First-principles data

the gas-phase protolysis RuOF4 + HCl → RuOClF3 + HF was studied in ωB97X-D3(BJ), where its first reactant's reacting Ru–F bond length equals 1.83 Å, its Ru–F Mayer bond order in the first reactant (reacting bond) equals 0.83, its net charge on the Ru atom in reactant 1 by Hirshfeld partitioning equals 1.00 e, its second reactant's reacting H–Cl bond length equals 1.28 Å and its MBO(H–Cl) for the reacting bond in the second reactant equals 0.99.
Within ωB97X-D3(BJ), gaseous RuF2Cl⁻ (quintet, anion of: chlorodifluororuthenium) is found to have a Ru(center)–F(ligand) distance of 1.998 Å, a Ru–Cl interatomic distance of 2.371 Å, a θ(Cl–Ru–F) of 120 degrees and a F–Ru–F angle of 120 degrees.
the product complex of the vapor-phase ligand redistribution RuF₅ + BH₃ → RuHF₄ + BH₂F (quartet state) was studied in ωB97X-D3(BJ), where its Ru-F bond length (bond that breaks during the reaction) equals 3.36 Å, its bond order (Mayer) of the Ru–F bond broken on going from reactants to products equals 0.00, its B-H bond length (bond that breaks during the reaction) equals 3.13 Å, its bond order (Mayer) of the B–H bond broken on going from reactants to products equals 0.00, its Ru–H distance (bond formed in the reaction) equals 1.55 Å and its Mayer bond order of the Ru–H bond formed in the reaction equals 0.91.